First-principles data

Calculations on V3Co7 (C2/m) with DFT (r2SCAN) yield a magnetisation of 0.35 T and a spin polarisation at Fermi level of -40 %.
With DFT (r2SCAN), we obtain for Li2La3AmSb2O12 (P1) a magnetisation of 0.27 T.